## RP Sr2SnO4, under stress-free conditions
r2SCAN+rVV10 results
remark: not checked against measurements
energy relative to 1 perovskite SrSnO3 + 1 rock-salt SrO: -103.6 meV per formula unit